First-principles data

PET-MAD-S 1.6 (machine-learned potential) gives the (11-20) surface of Si3C [R3m] (4.9 Å film) a γ_surf of 1.2 J/m2.

PBE gives a neutral vacancy on the Zn sublattice (V_{Zn}) in ZnSnN2 [No. 160] (calculated in a cell of 28 atoms) an average outward displacement of the defect's nearest neighbors of 0.190 Å and a maximum change in position of a host atom of 0.232 Å.

LDA gives an isolated sheet of MoPtS3Se [No. 6] (3-layer-thick film) a density of states N(E) averaged over approximately EF ± 0.2 eV of 0.263 states/eV per atom and a maximum site-projected spin moment of 0.000 μ_B.

PBE gives P at a substitutional site (P_{C}) in a sheet of C (P doping level: 12.5%) (remark: doubtful) a work function of 4.4 eV.

PET-OMat-S (machine-learned potential) gives Ag substituting for Pt in PtPd2NiSi2 [P-4m2] (1 in 4) a substitution energy E_sub of 1.7 eV.

LAK gives the (110) surface of TaP [I41md] (5.9 Å film) an electron affinity (EA) of 3.8 eV.

GFN1-xTB (tight binding) gives Si2CGe [R3m] a density of states N(E) averaged over approximately EF ± 0.4 eV of 0.104 states/eV per atom.

r2SCAN gives the (110) MnFePdNi surface [No. 99] (3.8 Å thick layer) a magnetic moment of 2.1 Bohr magnetons per atom.

MACE-MPA-0 (machine-learned potential) gives the (10-10) surface of Cr3NiSb4 [P-3m1] (6.8 Å film) a γ_surf of 0.8 J/m2.

AM05 gives the (101) SrCo2As2 surface [No. 139] (11.3 Å thick layer) a magnetic moment of 0.0 Bohr magnetons per atom.

PBEsol gives Li6SbBi [No. 166] (-0.5% biaxial epitaxial strain on (0001), i.e. {111} referred to the cubic parent cell) a calculated widest band gap in the vicinity of the Fermi level of 0.507 eV and a calculated occupied-unoccupied gap of 0.507 eV.

SevenNet-l3i5 (machine-learned potential) gives HfMoN2 [P-6m2] an elastic modulus C44 of 90.18 GPa, a Poisson's ratio (Voigt–Reuss–Hill average) of 0.355, a polycrystalline longitudinal elastic wave velocity vl of 6.312 km s⁻¹, a transverse acoustic velocity vT in polycrystalline form of 2.992 km s⁻¹ and a Debye temperature from elastic wave velocities of 448.5 K.